Simulation summary

## RuNiAl2 [Pmmm], P4/mmm order with 33% unlike pairs
PW91 results
volume per atom: 13.0 A^3/atom